DFT results

InGaZnO₄ in the amorphous phase, In atom (bonded to 6 O; 3.54 Å from the defect) at an O vacancy (charge 0; the missing O was bonded to 2 In, 1 Ga and 1 Zn; nearest metals In at 1.8 Å, Zn at 1.9 Å, Ga at 2.2 Å, In at 2.7 Å and Zn at 3.2 Å)
functional: LAK on r²SCAN geometries
remark: such values missed their lab check, which had only other elements; a learned potential made the glass
quadrupole coupling C_Q of ¹¹⁵In: -229 MHz